Computed values

BaRuO<sub>4</sub>F (C2/m, No. 12)
functional: GGA-PBEsol
lattice parameter along the a axis: 10.46 angstrom
unit-cell edge length b: 8.275 angstrom
c-axis lattice parameter: 7.341 angstrom

Pb<sub>2</sub>SnS<sub>2</sub>Te (P-3m1, No. 164)
functional: r²SCAN
lattice parameter along the a axis: 4.320 angstrom
c-axis lattice parameter: 10.56 angstrom
D<sub>calc</sub>: 7.053 g cm⁻³
avg. NN distance r<sub>NN</sub>: 3.012 angstrom
separation of the closest pair of atoms: 2.951 angstrom

Sn<sub>4</sub>GeTe<sub>5</sub> (C2/m, No. 12)
functional: r²SCAN
lattice parameter along the a axis: 7.699 angstrom
unit-cell edge length b: 4.445 angstrom
c-axis lattice parameter: 18.37 angstrom

ScAu2AgGa2 (P-3m1)
functional: r²SCAN
lattice parameter along the a axis: 4.450 angstrom
c-axis lattice parameter: 6.185 angstrom

BeZn<sub>3</sub>Te<sub>4</sub> (P-43m, No. 215), Se incorporated on the Te sublattice (Se<sub>Te</sub>), 1 of 16 replaced
functional: r²SCAN
lattice parameter along the a axis: 5.972 angstrom
average of the 4 shortest interatomic distances from the doping site: 2.448 angstrom
change in average atomic volume: -1.407 %

MgAc<sub>2</sub>NiO<sub>6</sub> (Fm-3m, No. 225), S incorporated on the O sublattice (S<sub>O</sub>), 1 of 24 replaced
functional: r²SCAN
lattice parameter along the a axis: 7.909 angstrom
average of the 2 shortest interatomic distances from the doping site: 2.168 angstrom
change in average atomic volume: 3.667 %

Pb<sub>5</sub>S<sub>4</sub>Se (I4/m, No. 87)
functional: r²SCAN
lattice parameter along the a axis: 9.504 angstrom
c-axis lattice parameter: 6.036 angstrom

SbAuF<sub>6</sub> (P-1, No. 2)
functional: GGA-PBEsol
lattice parameter along the a axis: 5.353 angstrom
unit-cell edge length b: 5.818 angstrom
c-axis lattice parameter: 5.909 angstrom

Co5Pt6Ni (Immm)
functional: r²SCAN
lattice parameter along the a axis: 3.816 angstrom
unit-cell edge length b: 7.354 angstrom
c-axis lattice parameter: 11.43 angstrom

Mg2HfPd9 (P4/mmm), Zn substituting for Mg, 1 in 4
functional: r²SCAN
lattice parameter along the a axis: 3.953 angstrom
c-axis lattice parameter: 11.76 angstrom
average of the 12 shortest interatomic distances from the doping site: 2.767 angstrom
change in average atomic volume: -0.715 %

Mg<sub>2</sub>LaPd (Cmcm, No. 63), Cd incorporated on the Mg sublattice (Cd<sub>Mg</sub>), 1 of 12 replaced
functional: r²SCAN
lattice parameter along the a axis: 4.339 angstrom
unit-cell edge length b: 10.46 angstrom
c-axis lattice parameter: 8.358 angstrom
average of the 12 shortest interatomic distances from the doping site: 3.225 angstrom
change in average atomic volume: -0.270 %

RuIrCo (I4mm, No. 107)
functional: GGA-PBEsol
lattice parameter along the a axis: 2.645 angstrom
c-axis lattice parameter: 10.81 angstrom